Computed values

compound; space group; method; elastic constant C44 [GPa]; Poisson's ratio (Hill average); longitudinal speed of sound in a polycrystal [km/s]; transverse speed of sound in a polycrystal [km/s]; elastic Debye temperature [K]
rhombohedral ZnSnSbBi; No. 160; PET-OMat-S (machine-learned potential); 13.41; 0.321; 2.981; 1.531; 156.7